DFT results

r2SCAN with half a core hole gives an O atom (neighbours Ga at 1.76 Å (which has 4 O), Ga at 1.80 Å (4 O)) in Ga2O3 in the amorphous phase (undefected host, quenched structure no. 3, broadening width 1 eV, energies corrected to reproduce the experimental peak in ZnO) (remark: such values missed their lab check; a learned potential made the glass) an E_onset (O K-edge, σ = 0.25 Mb) of 532.28 eV, an O K-edge absorption centroid position in the 528–548 eV window of 539.23 eV, a location of the 1st of 3 maxima in the O K-edge absorption cross-section of 535.1 eV, an O K-edge XAS peak position (peak 2 of 3) of 539.6 eV and an energy of the 3rd of 3 absorption maxima at the oxygen K edge of 546.8 eV. ωB97X-D3(BJ) gives the pre-reaction complex for the gas-phase reaction MoO2Br2 + HOSiH2OSiH2OH → MoO(OSiH2OSiH2OH)(OH)Br2 (singlet; path: proton relay through the neighboring OH; second reactant: a molecular model of a pair of neighbouring silanols; surface modeled: silica) a MBO of the longer H–O bond formed by the reaction of 0.00. r2SCAN+rVV10 predicts that the reaction O-H* + CoCp2 → O-Co(C5H5)* + CpH (first ligand exchange) on hydroxylated α-Al2O3(0001), with 15.3 bridging OH per nm² (1.37 nm² cell) (remark: not checked against measurements; its electronic state is in doubt) has an energy of reaction between isolated reactants and isolated products of 0.70 eV and an energy of reaction from isolated reactants to isolated products, at the best site identified of 0.38 eV. transition-state theory on r2SCAN+rVV10 gives the reaction NH3(g) + CH3* → NH2* + CH4(g) (exchange with a surface group; the molecule's H atom bonds to the surface group's C atom, and the rest of the molecule stays on the surface) at a surface Ga atom on otherwise clean GaN(10-10), strained by −3.0% in its plane (a neighbouring N bears H, 1.24 nm² cell) (remark: not checked against measurements) a log₁₀ of the rate of crossing the barrier from the gas, per free site, in s⁻¹, at p = 1 Torr and T = 700 °C of 2.9, a log₁₀ of the rate of crossing the barrier from the gas, per free site, in s⁻¹, at p = 1 Torr and T = 900 °C of 2.8, a log₁₀ of the rate of crossing the barrier from the gas, per free site, in s⁻¹, at p = 1 Torr and T = 1100 °C of 2.8, a log10 of the rate coefficient in s⁻¹ for crossing the barrier out of the adsorbed state at 700 °C of 5.4, a log10 of the rate coefficient in s⁻¹ for crossing the barrier out of the adsorbed state at 900 °C of 6.8 and a log10 of the rate coefficient in s⁻¹ for crossing the barrier out of the adsorbed state at 1100 °C of 7.7. HSE06 on r2SCAN geometries gives an In atom (neighbours O at 2.14, 2.16, 2.19 and 2.20 Å; H at 1.95 Å; nearest metal Zn at 2.86 Å; 1.84 Å from the defect) with the most spin in its sphere at an O vacancy holding one H (charge 0; as H on metal; the missing O was bonded to 3 In and 1 Zn; nearest metals In at 1.8 Å, Zn at 2.1 Å, In at 2.2 Å, In at 2.4 Å and Ga at 3.3 Å) in amorphous indium gallium zinc oxide with an atomic ratio of In:Ga:Zn = 2:1:1 (remark: not checked against measurements; a learned potential made the glass; it may ionize in a larger cell; this method's Ga and In couplings were 30 to 70% too small in two measured radicals; the isotropic part lacks core polarization; this form is never the stable one in HSE06) an isotropic part of the ¹¹⁵In hyperfine tensor of 1705 MHz, a smallest-magnitude eigenvalue of the In-115 hyperfine matrix of 1624 MHz, an A_mid(¹¹⁵In) (hyperfine principal value of intermediate magnitude) of 1629 MHz and a largest-magnitude principal value of the ¹¹⁵In hyperfine tensor of 1861 MHz. r²SCAN predicts that cubic GaAs [F-43m, #216] ([111] compression with full transverse and shear relaxation) has a Ga-As bond length (most elongated or least shortened bond) under a compressive strain of 10% of 2.442 Å, a Ga-As bond length (most elongated or least shortened bond) under a compressive strain of 12% of 2.444 Å, a Ga-As bond length (most elongated or least shortened bond) under a compressive strain of 14% of 2.448 Å, a Ga-As bond length (most elongated or least shortened bond) under a compressive strain of 16% of 2.452 Å and a Ga-As bond length (most elongated or least shortened bond) under a compressive strain of 18% of 2.462 Å. LAK on r2SCAN geometries gives a Ga atom (bonded to 4 O at 1.81 to 1.85 Å) in amorphous In-Ga-Zn oxide (In:Ga:Zn = 1:1:2) (defect-free, quenched sample 4) (remark: such values missed their lab check; a learned potential made the glass) a nuclear quadrupole coupling constant C_Q of ⁷¹Ga of -13.8 MHz. transition-state theory on r2SCAN+rVV10 predicts that the reaction Ta(NMe2)5 → TaC8H24N4* + C2H6N* (Ta(NMe2)5 = pentakis(dimethylamido)tantalum) on clean Mo(110) (at a gas pressure of 10 Pa, in a 1.12 nm² simulation cell) (remark: this method missed its lab check on sticking probabilities; the adsorbed molecule has a nearly broken bond; the saddle may be that of another motion; with estimated vibrations) has a log10(net TOF / s⁻¹) at 150 °C, without competing reactions of -1.1, a log10(net TOF / s⁻¹) at 250 °C, without competing reactions of 1.7, a log10(net TOF / s⁻¹) at 350 °C, without competing reactions of 3.4 and a log10(net TOF / s⁻¹) at 450 °C, without competing reactions of 3.9. RPBE//rev-vdW-DF2 predicts that the reaction of adsorbed Al(CH3) with adsorbed H to form adsorbed Al and adsorbed CH4 on Ni(111) has a barrier height from the separately adsorbed reactants of 2.00 eV. scalar-relativistic Hartree-Fock predicts that a free pair of neutral indium and mercury atoms (lowest electronic state found, head-on collision, vs. center-of-mass energy) (remark: not checked against measurements) has a classical turning point at 1000 eV of 0.766 Å and a classical turning point at 3000 eV of 0.562 Å. PBEsol on r2SCAN+rVV10 geometries gives a shorted capacitor of wurtzite Al0.67Sc0.33N (0001) between Ti-ended TiN(111) electrodes (8 cation planes thick, ordered alloy with zigzag chains of the rarer cation, rock-salt TiN strained to fit the film, abrupt single-domain model, with 1 N added for each outermost cation at its top interface, at the top electrode) (remark: the same calculation in r2SCAN+rVV10 missed its lab check; the electrode is strained by up to 5.6%; an electrode reconstructed; includes any change in the interface's bonding) a switching-induced shift of the electron injection barrier (P away from minus toward the electrode) of 0.05 eV. LAK on r2SCAN geometries gives an O atom (bonded to 1 In, 1 Ga and 1 Zn; 3.58 Å from the defect) at an O vacancy (charge 0; the missing O was bonded to 2 In and 2 Zn; nearest metals In at 1.7 Å, In at 2.2 Å, Zn at 2.2 Å, Zn at 2.6 Å and In at 3.4 Å) in amorphous indium gallium zinc oxide with an atomic ratio of In:Ga:Zn = 4:2:3 (remark: such values missed their lab check; a learned potential made the glass) a ¹⁷O quadrupole coupling constant (C_Q) of 4.60 MHz. rev-vdW-DF2 gives a single Hf dopant replacing a host atom 1.8 Å under the Cu(100) surface a height h of Hf above the top atoms of the bare surface of -1.62 Å, an off-center displacement of Hf of 0.13 Å, a distance from the hafnium atom to its nearest copper neighbor of 2.59 Å, a Bader charge on Hf of 1.36 e and a largest host-lattice atomic displacement u_max of 0.23 Å. HSE06 on r2SCAN geometries predicts that an O atom (bonded to 2 In and 2 Zn at 1.97 to 2.17 Å) in amorphous InGaZnO4 (defect-free, quenched sample 4) (remark: such values missed their lab check; a learned potential made the glass) has a ¹⁷O quadrupole coupling constant (C_Q) of 3.51 MHz. GGA-PBEsol predicts that hexagonal Ru [P6_3/mmc, #194] (biaxial tension, εxx = εyy, σzz = 0, z ⊥ (0001)) (remark: not checked against measurements) has a biaxial σ_ideal (true stress, first peak) of 38.4 GPa and an engineering strain at the ideal biaxial strength of 13 %. r2SCAN-D4//ωB97X-D3(BJ) predicts that the product complex of the vapor-phase ligand redistribution MoI4 + AlH(CH3)2 → MoHI3 + Al(CH3)2I (on the triplet surface) (remark: not checked against measurements) has a H_rel (298 K, separated reactants as zero) of -94.0 kJ mol⁻¹. r²SCAN gives a vacancy–Al defect pair (V_{Si}–Al_{Si}) in diamond cubic Si [Fd-3m, #227] (total magnetic moment 0 μB for q = +1 and 1 μB for q = 0) (remark: such energies were too low in their lab check) a vertical luminescence energy for conduction-band electron capture, initial defect charge +1 of 0.73 eV. optB88-vdW//rev-vdW-DF2 gives the reaction Sc(Me-amd)Cp2* → Sc(cyclo[CCHCHCHCH])(Me-amd)(Cp)* + H* on Al/Sc-terminated Al3Sc(111) (Me-amd: N,N'-dimethylacetamidinate) (remark: the same calculation in rev-vdW-DF2 missed its lab check; a lower path, on which other bonds change too, may exist) a forward barrier Ea,fwd, referenced to the adsorbed reactant of 1.06 eV and a transition-state energy relative to the gas-phase reactant of -0.26 eV. rev-vdW-DF2 predicts that SiF3N(CH3)2* on tetragonal MoSi2(110) (Mo/Si termination) has a change in zero-point energy upon adsorption of 0.04 eV, a net Bader charge of the adsorbate of -0.06 e, a ΔΦ upon adsorption (1 adsorbate per 1.25 nm²) of -0.42 eV and a highest harmonic wavenumber of the adsorbate of 3019 cm-1. HSE06 (relaxed in HSE06) predicts that an O vacancy in amorphous In-Ga-Zn oxide (In:Ga:Zn = 3:2:1) (mean over samples) (remark: a learned potential made the glass; not checked against measurements) has a long-range diffusion barrier relative to the most stable site, q = +2 of 1.38 eV. ωB97M-V//ωB97X-D3(BJ) gives the gas-phase dissociation TeH(iPr)⁺ → TeH + iPr⁺ (remark: not checked against measurements) a dissociation energy (T = 0 K) of 1.16 eV. r2SCAN+rVV10 gives the reaction Si-O + H2 → Si-H + H-O of one molecule with one Si-O bond in amorphous SiOCN with 11% H (modelled as Si40O40N18C10H14) (at one 1.67 Å bond picked for a low transition state, with the attacked Si bonded to 3 O and 1 C, and the leaving O to 2 Si at an angle of 158° to the bond) (remark: not checked against measurements; the glass is a bond-switching model) an insertion energy of the intact molecule from the gas phase to a site beside the bond in the empty glass of -0.13 eV. r2SCAN+rVV10 gives the reaction O-HfCl3* + H2O + H2O → O-HfCl2(OH)* + HCl + H2O (co-reactant's ligand exchange; following O-H* + HfCl4 → O-HfCl3* + HCl; the grafted Hf is bonded to one O and one OH of the surface) on α-cristobalite SiO2(101) terminated by 4.9 non-geminal single silanol groups per nm² (1.63 nm² simulation cell) (remark: not checked against measurements) an E_coads of both molecules before reaction, negative = bound of -1.93 eV, an energy of reaction between isolated reactants and isolated products of 0.23 eV, a ΔE_rxn from the separated reactants to the adsorbed products, prior to desorption of -0.64 eV and an E(both gaseous products desorbed) − E(both adsorbed) of 0.87 eV. RPBE//r2SCAN+rVV10 gives the reaction Cu* + 2 Cl* + 2 CO(g) → Cu vacancy + CuCl2(CO)2(g) at a top Cu atom (originally bonded to 4 Cl) on (001) CuCl2 surface (in-plane supercell area: 1.67 nm2) (remark: not checked against measurements; a lower magnetic state may exist; its electronic state is in doubt) an overall reaction energy per removed atom of 0.65 eV.